We ran r2SCAN+rVV10 on dilead oxycarbonate (space group #19) and found that its magnetization M is 0.00 μ_B/atom.